## 3C-SiC, tantalum interstitial (Taᵢ), charge +3, no free-carrier scattering
PBEsol (partly with r2SCAN force constants) + T-matrix and Boltzmann transport results
remark: the same calculation in r2SCAN missed its lab check on dopants that give free carriers; the defect's scattering is probably a little low; may not be converged in the phonon mesh; from a small supercell, whose images affect the defect strongly; rough, as a distortion around the defect is nearly unstable
lattice thermal conductivity at 300 K (1e17 defects/cm³): 476 W/(m K)
lattice thermal conductivity at 300 K (1e18 defects/cm³): 434 W/(m K)
lattice thermal conductivity at 300 K (1e19 defects/cm³): 287 W/(m K)
lattice thermal conductivity at 300 K (1e20 defects/cm³): 102 W/(m K)